First-principles data

- BaSr2Zr2Nb2O12 in R3m, rhombohedral: LDA (remark: doubtful: it includes the strain energy of another functional's geometry) mixing energy relative to Sr3Zr2Nb2O12 and Ba3Zr2Nb2O12 in the R-3m structure -1.471 meV/atom